Q: What does PET-OMAD-S (machine-learned potential) give for HgMgSeTe (Pmm2) (on the lattice of HgCdSeTe) (remark: without LO-TO splitting)?
A: The highest zone-center phonon is 253 cm-1.

Task: estimate the DFT (PBEsol) result for B6Ba (Pm-3m) (-3.6% biaxial strain parallel to (110)) (remark: doubtful; without LO-TO splitting).
Answer: highest zone-center phonon 1245 cm-1